Simulation summary

| Formula | Space group | Case | Theory | Remark | Result |
|---|---|---|---|---|---|
| Pt2Nb | I4/mmm, #139 | - | TASK | - | computed band-gap energy 0.00 eV |
| GaZnAsS | R3m, #160 | (11-20) facet, d_slab = 17.6 Å | sX-LDA | - | computed Eg (direct) 1.849 eV |
| NaH3O2 | Pbca, #61 | neutral missing H atom (v_H) (site 3 of 3), 48-atom cell, μi = μi(pure element) | HSE06+D3(BJ) | doubtful: it includes the strain energy of another functional's geometry | ΔEf 3.34 eV |
| IrMnCl6 | C2, #5 | - | r2SCAN+rVV10 | - | mean layer spacing 5.687 angstrom |
| PbCs2Br4 | C2/m, #12 | (100) facet, d_slab = 12.5 Å | HISS+SOC | - | E_vac − E_VBM 6.21 eV |
| orthorhombic Ba2SiO4 | Pnma | Rb substituting for Ba (7-fold site), 1 in 8 | SCAN | - | total magnetic moment per cell 0.999 Bohr magnetons; largest local spin magnetic moment μ_spin 0.216 Bohr magnetons |
| In2Ga2Al3Sb7 | P1 | neutral In vacancy (site 1 of 2), 28-atom cell, from the pure elements | MACE-MPA-0 (machine-learned potential) | - | ΔEf 1.48 eV |
| ordered MgS0.5Te0.5 | R3m, #160 | - | HSE06 hybrid DFT | - | computed largest Eg near the Fermi energy 2.341 eV; computed highest occupied to lowest unoccupied eigenvalue gap 2.341 eV |